La₄Sb₂S₃ (space group P-3m1)
functional: HSE06+D3(BJ)
elastic modulus C13: 28.80 GPa
elastic modulus C33: 47.44 GPa
elastic modulus C44: 6.02 GPa
Poisson's ratio (Hill): 0.374

La2ZnPtO6 (space group R-3)
functional: DFT (PBEsol)
elastic modulus C13: 121.6 GPa
elastic modulus C33: 224.0 GPa
elastic modulus C44: 54.77 GPa
Poisson's ratio (Hill): 0.361
polycrystalline longitudinal elastic wave velocity v_l: 5.273 km/s
transverse elastic wave velocity in the polycrystal: 2.457 km/s

Ta₃Co (space group P4/mmm)
functional: DFT (PBEsol)
elastic modulus C13: 172.8 GPa
elastic modulus C33: 295.6 GPa
elastic modulus C44: 66.90 GPa
Poisson's ratio (Hill): 0.378
polycrystalline longitudinal elastic wave velocity v_l: 4.366 km/s
transverse elastic wave velocity in the polycrystal: 1.936 km/s

Ta5Fe (space group P4/mmm)
functional: HSEsol
elastic modulus C13: 158.3 GPa
elastic modulus C33: 286.5 GPa
elastic modulus C44: 57.23 GPa
highest spin moment of any atom: 2.347 μ_B
Poisson's ratio (Hill): 0.353
polycrystalline longitudinal elastic wave velocity v_l: 4.210 km/s

CsAgCaTe₂ (space group I-4m2)
functional: DFT (PBEsol)
elastic modulus C13: 11.45 GPa
elastic modulus C33: 26.11 GPa
elastic modulus C44: 8.73 GPa
polycrystalline longitudinal elastic wave velocity v_l: 2.555 km/s

Sc₂GeSnO₆ (space group R3)
functional: DFT (PBEsol)
elastic modulus C13: 111.9 GPa
elastic modulus C33: 174.8 GPa
elastic modulus C44: 62.39 GPa
Poisson's ratio (Hill): 0.352
polycrystalline longitudinal elastic wave velocity v_l: 6.624 km/s
transverse elastic wave velocity in the polycrystal: 3.169 km/s

In₂Al₅As₄P₃ (space group R3m)
functional: DFT (PBEsol)
elastic modulus C13: 39.45 GPa
elastic modulus C33: 140.0 GPa
elastic modulus C44: 32.91 GPa
Poisson's ratio (Hill): 0.278
Vickers hardness (empirical model): 5.675 GPa
polycrystalline longitudinal elastic wave velocity v_l: 5.618 km/s

Li₂InGaSe₄ (space group I-4)
functional: DFT (PBEsol)
elastic modulus C13: 31.65 GPa
elastic modulus C33: 50.75 GPa
elastic modulus C44: 22.69 GPa
Poisson's ratio (Hill): 0.316
polycrystalline longitudinal elastic wave velocity v_l: 3.570 km/s
transverse elastic wave velocity in the polycrystal: 1.852 km/s

RbTlHfF₆ (space group P312)
functional: vdW-DF3-opt2
elastic modulus C13: 12.55 GPa
elastic modulus C33: 15.28 GPa
elastic modulus C44: 8.44 GPa
Poisson's ratio (Hill): 0.340
polycrystalline longitudinal elastic wave velocity v_l: 2.386 km/s
transverse elastic wave velocity in the polycrystal: 1.175 km/s

NbRuCo2 (space group P4/mmm)
functional: HSE06 hybrid DFT
elastic modulus C13: 185.8 GPa
elastic modulus C33: 420.5 GPa
elastic modulus C44: 188.6 GPa
Poisson's ratio (Hill): 0.268
polycrystalline longitudinal elastic wave velocity v_l: 6.790 km/s
transverse elastic wave velocity in the polycrystal: 3.824 km/s

CaSr₂As₂ (space group P-3m1)
functional: DFT (PBEsol)
elastic modulus C13: 27.17 GPa
elastic modulus C33: 52.11 GPa
elastic modulus C44: 28.34 GPa
Poisson's ratio (Hill): 0.315
polycrystalline longitudinal elastic wave velocity v_l: 3.910 km/s
transverse elastic wave velocity in the polycrystal: 2.034 km/s

ScPt₂Ga (space group I4/mmm)
functional: DFT (PBEsol)
elastic modulus C13: 144.7 GPa
elastic modulus C33: 267.0 GPa
elastic modulus C44: 60.86 GPa
free-carrier plasma energy averaged over all directions: 2.437 eV
basal-plane Drude plasma energy ħω_p: 2.065 eV
intraband plasma frequency ω_p (E ∥ c): 3.049 eV